Computed values

perovskite-phase SrTiO₃ with Ba occupying 4 of the Sr sites in 8 formula units (one quasi-random cell, (111) film clamped to the lattice of SrRuO3, space group Cc) was studied in r²SCAN+rVV10 (remark: not checked against measurements; for one orientation of the dopants), where its O weight at the valence band maximum (VBM) equals 0.99, its proportion of the conduction band edge derived from titanium states equals 0.92 and its proportion of the conduction band edge derived from oxygen states equals 0.06.